Computed values

LC-ωPBE-D3(BJ)/SMD//B3LYP-D4 gives the solution-phase reaction H3PO4 + GeH2(SiH3)2 → P(O)(OH)2(OGeH2SiH3) + SiH4 (solvent: water) (solutes in molecular (undissociated) form, 1 M in pure water, implicit solvation only) (remark: checked against only a few measurements) a Gibbs free energy of reaction at 25 °C of -10.1 kJ mol⁻¹.
PBEsol gives a sodium interstitial in wurtzite gallium nitride (lowest-energy structure on the migration pathway) (remark: not checked against measurements) a minimum eigenvalue of the elastic dipole tensor P(q = +1), electron chemical potential at the VBM (positive for a defect that expands the host) of 8.2 eV, a median eigenvalue of Pij for q = +1 and EF = Ev (positive = lattice expansion) of 15.4 eV and a maximum eigenvalue of the elastic dipole tensor Pij for q = +1 and EF = E_VBM (positive = expansive) of 15.4 eV.
r2SCAN ΔSCF gives an O atom (neighbours In at 2.07 Å (which has 5 O), In at 2.08 Å (4 O), In at 2.19 Å (6 O); 2.3 Å from the defect) at an O vacancy holding one H (charge +1; as H on metal; the missing O was bonded to 2 In and 1 Ga; nearest metals Ga at 1.8 Å, In at 2.2 Å, In at 2.4 Å, Ga at 3.4 Å and Zn at 3.5 Å) in amorphous In-Ga-Zn oxide (In:Ga:Zn = 3:1:2) (remark: not checked against measurements; a learned potential made the glass; without the cell's charged background, about 0.2 eV higher per unit of positive charge) an O 1s core-level binding energy shift relative to the O average in the defect-free film of -0.22 eV.
LDA gives polar orthorhombic (Pca21) Hf0.5Zr0.5O2 with Y on 3.12% of the cation sites, Gd on 3.12% of the cation sites and compensating vacancies on 1.56% of the O sites (stress-free, one quasi-random Hf15Zr15YGdO63 cell, single domain, axis 1 the long one and 3 along the polarization as counted from fluorite) (remark: not checked against measurements) a stress-form piezoelectric constant (e33) of -1.58 C m⁻², a stress-form piezoelectric constant (e31) of -0.94 C m⁻², a stress-form piezoelectric constant (e32) of -1.51 C m⁻², a stress-form piezoelectric constant (e15) of -0.11 C m⁻² and a stress-form piezoelectric constant (e24) of 0.71 C m⁻².
rev-vdW-DF2 gives an atomic Cl adlayer on the Ni/Si-terminated NiSi(010) surface (b < a < c) (A = 1.16 nm²) (remark: not checked against measurements; the surface itself rearranges; at best metastable in rev-vdW-DF2) an adsorbate formation energy averaged over the layer, 12.1 nm⁻², with the chemical potential set by Cl2(g) of -1.37 eV.
B2GP-PLYP-D3(BJ)//ωB97X-D3(BJ) gives the gas-phase dissociative ionization e⁻ + Sn(OH)(OiPr) → Sn(OH)⁺ + OiPr + 2 e⁻ (remark: not checked against measurements) a thermochemical onset at 0 K of 10.34 eV.
LDA gives polar orthorhombic (Pca21) ZrO2 with Y on 6.25% of the cation sites and compensating vacancies on 1.56% of the O sites ((111) film at 0% biaxial strain, one quasi-random Zr30Y2O63 cell, single domain, axis 1 the long one and 3 along the polarization as counted from fluorite) (remark: not checked against measurements) a second-order elastic constant C11 of 380 GPa, a second-order elastic constant C22 of 383 GPa, a second-order elastic constant C33 of 373 GPa, a second-order elastic constant C23 of 133 GPa, a second-order elastic constant C13 of 130 GPa and a second-order elastic constant C12 of 163 GPa.
HSE06 gives Ti substituting for In, with H added, near the a-Al2O3/a-In3GaZn2O8 interface (in the amorphous In3GaZn2O8, 2.3 Å away from interface 1) (remark: one site in one model) a net spin magnetic moment in charge state +2 of 0.00 μ_B.
HSE06-D3(BJ)//r2SCAN+rVV10 predicts that tricarbonyl(trimethylenemethane)ruthenium adsorbed on a full inhibitor layer of acetylacetone (enol) (bound by Hacac + OH* → C5H7O2* + H2O; 3.6 per nm²) on OH-terminated amorphous Al2O3 (7.2 OH nm⁻²) (supercell area of 1.11 nm²) (remark: not checked against measurements; one patch of a glass that a learned potential made; the slab has a lower form) has a molecular adsorption energy (negative if bound) of -0.58 eV.
CCSD(T)//ωB97X-D3(BJ) predicts that gaseous HfH (name: hafnium monohydride) (remark: not checked against measurements; includes a large, rough spin-orbit shift) has a vertical ionization energy of 6.91 eV and an adiabatic IE of 6.86 eV.
DD-PBE0 gives one N atom replacing one O atom in a-Ga2O3 (O site, first coordination shell in the undefected structure: 3 Ga at 1.86, 1.89, 1.96 Å) (remark: a learned potential made the glass; not checked against measurements, and a related check on crystals missed; one site in one model) an energy of the oxygen vacancy filling reaction with half a molecule of N2 (defect charge 0 unfilled and -1 filled, Fermi level at the conduction band minimum, negative if favoured) of -1.91 eV and an energy of the oxygen vacancy filling reaction with half a molecule of N2 (defect charge +2 unfilled and -1 filled, Fermi level at the conduction band minimum, negative if favoured) of -4.20 eV.
r2SCAN on HSE06 geometries gives silicon substituting for gallium neighboring a gallium vacancy in InGaZnO4 (IGZO) [P2/m] (Ga and Zn ordered in rows, charge -1, spin 1/2, about C1 symmetry, nucleus: Zn with 4 O at 1.97 to 2.00 Å, 2.0 Å from the atom with the most spin) (remark: this charge is never the stable one) a zinc-67 nuclear quadrupole coupling constant (NQCC) of 9.44 MHz and a N↑ − N↓ in the atom's Voronoi cell of 0.010 electrons.
CCSD(T)//ωB97X-D3(BJ) gives the gas-phase dissociation PH2(NEt2) → PH(NEt2) + H (remark: not checked against measurements) a dissociation energy at 0 K of 3.10 eV.
r2SCAN (VASP) predicts that thallium on a silicon site at a coherent twin boundary (CTB) on (111) in Si (silicon) [Fd-3m] (defect charge -1, its bulk site taken as zero) (remark: not checked against measurements) has a site energy ΔE in a hexagonal (ABA) stacking environment, 1.2 Å from the central plane of the planar defect of -0.089 eV, a site energy at 2.0 Å from the fault center (cubic stacking) of -0.029 eV, a site energy at 4.3 Å from the fault center (cubic stacking) of 0.004 eV, a site energy at 5.1 Å from the fault center (cubic stacking) of 0.005 eV and a site energy at 7.5 Å from the fault center (cubic stacking) of -0.001 eV.
r2SCAN (VASP) gives As on P's site at the antiphase boundary on (110) in GaP [F-43m] (after sliding sideways from the ideal structure, charge 0) a relaxation volume at a bulk-like site far from the fault plane of 4.4 Å³.
r2SCAN+rVV10 on rescaled r2SCAN geometries gives N at a vacancy trap on the Al sublattice of IrAl [Pm-3m] (N adjacent to 3 Al and 2 Ir, including the cost of creating the Al vacancy, relative to gas-phase N2 and pure aluminum) (remark: not checked against measurements; the real crystal is probably full of vacancies, unlike this ideal one) an E_sol (no ZPE) of 4.59 eV and a zero-point-corrected dissolution energy (zero-point term from r²SCAN) of 4.63 eV.
r2SCAN + a Boltzmann size-effect model gives Al4Ca [I4/mmm] ((101) single crystal, in-plane transport perpendicular to [010], fully diffuse surface scattering (p = 0)) (remark: not checked against measurements; its bulk resistivity comes from a calculation that missed its lab check) a resistivity of a 5 nm wide square wire at 295 K of 132 uOhm cm, a resistivity of a 10 nm wide square wire at 295 K of 87.5 uOhm cm and a resistivity of a 20 nm wide square wire at 295 K of 64.9 uOhm cm.
PBE0-D3(BJ)/SMD//B3LYP-D4 gives the attack of H3PO4(aq) that breaks the Si–N bond of Si(NHSiH3)F2-NHSiH3 (a cluster representing silicon nitride) (3 additional explicit water molecules, 1 M etchant, associative mechanism) (remark: this method missed its lab check) a ΔGRC relative to isolated reactants (T = 25 °C) of 26.7 kJ mol⁻¹, an activation free energy from the separated reactants to the first transition state (Si–O bond formation) at 25 °C of 34.3 kJ mol⁻¹, a ΔG of the first intermediate (adduct) vs. separated reactants at 25 °C of 29.0 kJ mol⁻¹, a G_rel of the 2nd TS (2 H transfers, T = 25 °C, zero at isolated reactants) of 27.3 kJ mol⁻¹, a Gibbs free energy change from the separated reactants to the second intermediate, an adduct, at 25 °C of -2.5 kJ mol⁻¹ and a free energy of the third transition state (Si-N bond breaking) with respect to the isolated reactants at 25 °C of 13.3 kJ mol⁻¹.
PBE0-D3(BJ)//ωB97X-D3(BJ) gives the gas-phase ion-pair formation e⁻ + AlH3(NCMe) → AlH3⁻ + MeCN⁺ + e⁻ (NCMe: acetonitrile) (remark: not checked against measurements) a thermochemical onset at 0 K of 12.21 eV.
LAK on r2SCAN geometries gives an In atom (bonded to 6 O; 3.32 Å from the defect) at an O vacancy (charge +2; the missing O was bonded to 3 In and 1 Ga; nearest metals Ga at 2.1 Å, In at 2.5 Å, In at 2.5 Å, In at 2.6 Å and Zn at 2.8 Å) in In-Ga-Zn oxide (amorphous, 4:1:1 metal atomic ratio) (remark: such values missed their lab check, which had only other elements; a learned potential made the glass) a C_Q (e²qQ/h) of ¹¹⁵In of -240 MHz.
r2SCAN+rVV10 predicts that the reaction O-HfI3* + H2O → O-HfI2(OH)* + HI (co-reactant's ligand exchange; following O-H* + HfI4 → O-HfI3* + HI; the grafted Hf is bonded to two O and one OH of the surface) on monoclinic HfO2(-111) with hydroxyl coverages of 2.3 OH/nm² (terminal) and 2.3 OH/nm² (bridging) (surface supercell of 1.31 nm²) (remark: this method missed its lab check on barriers; the barrier may be largely the molecule's release from another site) has an activation energy with respect to the adsorbed reactant of 1.43 eV, a relative energy of the transition state (zero = separated reactants) of -0.32 eV, a reverse activation barrier with an intermediate as starting state of 0.34 eV and an effective energy barrier including the desorption step (largest climb from any state to any later state) of 1.94 eV.
r2SCAN + harmonic transition-state theory predicts that O vacancy in the vicinity of the a-InGaZn4O7/a-HfO2 interface (6.7 Å into the amorphous InGaZn4O7 from interface 1, total charge +2, reaction: H in the O vacancy + H on a nearby anion → the vacancy + H2) (remark: one path at one site in one model; an end point may not be fully relaxed; may include a change elsewhere in the stack; only H's modes are counted, with one too many at the saddle; no tunnelling; not checked against measurements) has a factor by which the reverse reaction is faster with hydrogen than with deuterium at 125 °C of 1.5 and a factor by which the reverse reaction is faster with hydrogen than with deuterium at 400 °C of 1.4.
binary-encounter-Bethe (BEB) theory on Hartree-Fock orbitals with an ωB97M-V threshold gives gaseous WOCl3 (name: trichlorooxotungsten) (remark: not checked against measurements; Hartree-Fock's electronic state may differ from DFT's) an electron-impact total ionization cross section (TICS) at 10 eV of 0.107 Å², an electron-impact total ionization cross section (TICS) at 12 eV of 0.262 Å², an electron-impact total ionization cross section (TICS) at 15 eV of 1.04 Å², an electron-impact total ionization cross section (TICS) at 20 eV of 4.17 Å², an electron-impact total ionization cross section (TICS) at 30 eV of 8.68 Å² and an electron-impact total ionization cross section (TICS) at 50 eV of 12.6 Å².
TASK gives an S vacancy near the a-SiO2/monolayer-MoS2 interface (1.5 Å inside the 1L-MoS2 from interface 2, site with 3 bonds to Mo) (remark: one site in one model; one charge is only metastable; a nearby site is lower; the defect moves or rebonds away from this site; not converged with the cell's size; a broken-symmetry spin state; the same calculation in HSE06 missed its lab check) an E(-1/-2) − Ev, 1L-MoS2 of 2.01 eV.
RPBE//r2SCAN+rVV10 predicts that hydroxylated wurtzite ZnO(0001) with 5.6 bridging OH per nm², after replacing 0.9 OH per nm² by Cl (cell area 1.08 nm²) (remark: a rebuilt layer, which a real surface needn't reach; the polar slab has an unscreened field) has a change in vacuum level on surface modification, aligned to the potential in the slab interior of 0.71 eV.
PBE0-D3(BJ)/SMD//B3LYP-D4 with no outer waters gives the aqueous equilibrium [MoO2F(OH)(H2O)2] + HF ⇌ [MoO2F2(H2O)2] + H2O (remark: not checked against measurements, and ωB97M-V/SMD's mean absolute error on binding constants is 8.1 log units) a log K value for the reaction at 25 °C of 5.0.
r2SCAN+rVV10 gives a free-standing ZrO2 slab (parent phase: tetragonal P42/nmc, orientation: (112), cation layers: 8) (indexing cell 3.6 × 3.6 × 5.2 Å, biaxial strain: +3%, adsorbates: none) (remark: not checked against measurements; it may have no barrier to the lower form; only metastable) a mean bond distance from surface O to its 2 nearest-neighbor cations of 1.98 Å, an average q_Bader of surface O bound to 2 cations of -1.25 e, a mean bond distance from surface O to its 3 nearest-neighbor cations of 2.17 Å and an average q_Bader of surface O bound to 3 cations of -1.34 e.
r2SCAN+rVV10 gives a coherent epitaxial W film on Ir(100) (3 ML) a vacuum level relative to the Fermi level of 4.95 eV, a minimum interatomic distance between the first monolayer and substrate Ir of 2.70 Å, a q_Bader per atom (first layer) of 0.50 e, a layer-resolved Hirshfeld spin moment per atom of the top layer, absolute value of 0.00 μ_B and a d-band center (εd) of the topmost layer relative to EF of -0.09 eV.
RPBE//rev-vdW-DF2 predicts that the surface reaction CHC(CF3)O* + O* ⟶ CC(CF3)O* + OH* on the Rh(111) slab (remark: not checked against measurements) has a reaction energy at infinite separation of the adsorbed species of 0.28 eV.
rev-vdW-DF2 predicts that acetone adsorbed on bare Ru(0001) (not dissociated, surface concentration 0.99E14 cm-2) (remark: the same calculation in r2SCAN+rVV10 missed its lab check) has an energy of adsorption, negative when adsorption is favorable of -1.04 eV.
PBE0-D3(BJ) gives the gas-phase reaction Ru(C2Me2)(CO)4 → Ru(C2Me2)(CO)3 + CO (C2Me2: 2-butyne) a Ru-C bond distance to the departing ligand in the reactant complex of 1.937 Å, a total Mayer-Wiberg bond order to the leaving ligand of 0.79, a relaxed force constant of the breaking bond of 229 N/m, a q_Bader(leaving ligand) in the reactant of -0.12 e and a De to unrelaxed fragments of 183 kJ mol⁻¹.
LAK on r2SCAN geometries predicts that an O atom (bonded to 1 In and 2 Zn; to 1 In, 1 Ga and 1 Zn without the defect; 2.44 Å from the defect) at an O vacancy holding one H (charge -1; as H on metal; the missing O was bonded to 2 Ga and 1 Zn; nearest metals Ga at 1.6 Å, Zn at 2.0 Å, In at 3.0 Å, Zn at 3.2 Å and Zn at 3.4 Å) in amorphous In-Ga-Zn oxide (In:Ga:Zn = 1:1:2) (remark: such values missed their lab check; a learned potential made the glass; it may ionize in a larger cell; metals trap two of the electrons, and in HSE06 such forms are almost never as stable as charge +1; includes a lasting rearrangement of the glass) has a nuclear quadrupole coupling constant C_Q of ¹⁷O of 5.44 MHz.